Calculated properties

compound & system & theory & remark & Ge-Br separation at the saddle point (bond formed in the reaction) [Å] & Ge-Ge distance at the transition state, a bond that the reaction breaks [Å] & lower bound on the imaginary frequency of the transition state [cm⁻¹] \\
\hline
Ge(100)(2×1)-Cl, one Cl atop each dimer atom & etch step (*Ge)GeCl3 + Br(g) → *Ge• + GeBrCl3(g) (Br• breaking the last Ge-Ge back bond; once the site has reacted with 2 Cl2), 1.28 nm² cell & r²SCAN+rVV10 & includes the strain of a crowded layer & 2.96 & 2.66 & 148 \\